Compound  Symmetry  System  Functional  Remark  Result
CaPPt₃  I4mm  -  HSE06  -  DOS within ~0.2 eV of E_F 0.505 states/eV per atom
TaWGe  P4/nmm  on the lattice of TaVGe  LDA  -  DOS within ~0.2 eV of E_F 0.511 states/eV per atom
Cu₂In  Cmcm  at 8 GPa  WC  -  DOS within ~0.2 eV of E_F 0.266 states/eV per atom
TaRhIrAl  Pmmm  -  r2SCAN  -  DOS within ~0.2 eV of E_F 0.635 states/eV per atom; average v_F 4.200 10⁵ m/s; isotropic shear modulus μ (Hill approximation) 84.47 GPa; isotropic Young's modulus in the Voigt–Reuss–Hill (VRH) scheme 227.7 GPa; polycrystalline Poisson's ratio ν (Hill average) 0.348; isotropic aggregate V_P 5.090 km s⁻¹
cobalt distannide (CoSn₂)  Fm-3m  +0.5% biaxial strain in the (001) plane  optB88-vdW  -  DOS within ~0.2 eV of E_F 0.674 states/eV per atom; average v_F 4.851 10⁵ m/s; strain energy per atom 0.531 meV atom⁻¹; average of the two in-plane principal stresses (tension taken as positive) 0.731 GPa
AgAu₄Sb₃Sr₂  P-4m2  on the lattice of Ba2AgAu4Sb3  HSE06  -  DOS within ~0.2 eV of E_F 0.221 states/eV per atom
AgCu₅Sn₂  Amm2  -  vdW-DF-cx  doubtful  DOS within ~0.2 eV of E_F 0.279 states/eV per atom
VZn₂  P6/mmm  -  MS2  not the ground state; doubtful  DOS within ~0.2 eV of E_F 0.896 states/eV per atom; average v_F 1.935 10⁵ m/s
AlMo₂Ti  F-43m  -  PBEsol  -  DOS within ~0.2 eV of E_F 1.068 states/eV per atom; average v_F 2.481 10⁵ m/s; isotropic shear modulus μ (Hill approximation) 46.84 GPa; isotropic Young's modulus in the Voigt–Reuss–Hill (VRH) scheme 130.2 GPa; c11 217.3 GPa; c12 185.0 GPa
CuMo₂Pt  Pmm2  -  PBEsol  -  DOS within ~0.2 eV of E_F 0.591 states/eV per atom; average v_F 3.722 10⁵ m/s; isotropic shear modulus μ (Hill approximation) 85.34 GPa; isotropic Young's modulus in the Voigt–Reuss–Hill (VRH) scheme 231.2 GPa; polycrystalline Poisson's ratio ν (Hill average) 0.355; isotropic aggregate V_P 5.367 km s⁻¹
Ge₃SiSn₄  P3m1  -  r2SCAN  -  DOS within ~0.2 eV of E_F 0.014 states/eV per atom
CuO  P42/mmc  -2.4% uniaxial strain along [100]  HSE06  -  DOS within ~0.2 eV of E_F 0.368 states/eV per atom; average v_F 4.029 10⁵ m/s; strain energy per atom 2.415 meV atom⁻¹; σ_uniaxial (tensile > 0) -3.071 GPa
Sr2CuZn  R3m  -  r²SCAN+D3(BJ)  -  DOS within ~0.2 eV of E_F 0.662 states/eV per atom; average v_F 5.117 10⁵ m/s; isotropic shear modulus μ (Hill approximation) 9.41 GPa; isotropic Young's modulus in the Voigt–Reuss–Hill (VRH) scheme 25.01 GPa; c11 48.84 GPa; c12 25.24 GPa
CHf₂Sb  P6₃/mmc  -  MS1  -  DOS within ~0.2 eV of E_F 0.424 states/eV per atom
Al₃As₂InN₂  P3m1  +1.2% shear strain between [1-100] and [11-20]  SOGGA  -  DOS within ~0.2 eV of E_F 0.095 states/eV per atom; strain energy per atom 0.301 meV atom⁻¹; shear stress 0.429 GPa
AlIn₄N₂Sb₃  R3m  -  HSE06  doubtful  DOS within ~0.2 eV of E_F 0.144 states/eV per atom
Gd₃OSc  Pm-3m  at 4.5 GPa  HISS  not the ground state  DOS within ~0.2 eV of E_F 0.402 states/eV per atom; spin polarization ratio near the Fermi energy 24.61 %; maximum atom-resolved spin moment 7.248 Bohr magnetons
SiZr₅  R32  -  r²SCAN+D3(BJ)-ATM  -  DOS within ~0.2 eV of E_F 0.833 states/eV per atom
STeV  P3m1  on the lattice of SnSTe  rVV10+SOC  -  DOS within ~0.2 eV of E_F 0.955 states/eV per atom; maximum atom-resolved spin moment 1.603 Bohr magnetons; largest magnitude of the atomic orbital moment μ_L 0.034 Bohr magnetons
C₂CrTi  R3m  -  LDA  -  DOS within ~0.2 eV of E_F 0.079 states/eV per atom
Ag₆Zn  C2/m  -  PBEsol  -  DOS within ~0.2 eV of E_F 0.275 states/eV per atom
HfZrSe3Te  P3m1  -2.25% uniaxial strain along [1-100]  N12-SX  -  DOS within ~0.2 eV of E_F 0.112 states/eV per atom
In₂PSb  R3m  -  r2SCAN  -  DOS within ~0.2 eV of E_F 0.032 states/eV per atom
L12 Co₃Nb  Pm-3m  -  SCAN  -  DOS within ~0.2 eV of E_F 0.671 states/eV per atom; average v_F 3.102 10⁵ m/s
Ag₃Au  I4/mmm  -  HSE06  -  DOS within ~0.2 eV of E_F 0.228 states/eV per atom; average v_F 14.88 10⁵ m/s
GeTi₃  I4/mmm  -  PBEsol  -  DOS within ~0.2 eV of E_F 0.958 states/eV per atom; average v_F 2.564 10⁵ m/s; isotropic shear modulus μ (Hill approximation) 67.65 GPa; isotropic Young's modulus in the Voigt–Reuss–Hill (VRH) scheme 173.9 GPa; c11 184.3 GPa; c12 137.0 GPa
PS₄Sc₄  I4/m  -  LDA  -  DOS within ~0.2 eV of E_F 0.290 states/eV per atom
NScSnTi  P-6m2  -  BEEF-vdW  -  DOS within ~0.2 eV of E_F 0.539 states/eV per atom
TaNb3AsN3  Pmm2  -  HISS+SOC  -  DOS within ~0.2 eV of E_F 0.245 states/eV per atom
Pt₃Si₂  P-3m1  -  r2SCAN  -  DOS within ~0.2 eV of E_F 0.348 states/eV per atom; Drude plasma energy ħω_p averaged over directions 7.343 eV; bare in-plane plasma frequency ω_p,ab 7.810 eV; c-axis Drude plasma frequency 6.305 eV; directionally averaged resistivity–mean free path product 9.032 10⁻¹⁶ Ω m²; ρλ perpendicular to the c-axis 8.046 10⁻¹⁶ Ω m²
tetragonal yttrium dicarbide  -  +1% uniaxial strain along [110]  MS2  -  DOS within ~0.2 eV of E_F 0.255 states/eV per atom; average v_F 9.307 10⁵ m/s
Ge₂PdPt₇  Cm  -  PBEsol+SOC  doubtful  DOS within ~0.2 eV of E_F 0.646 states/eV per atom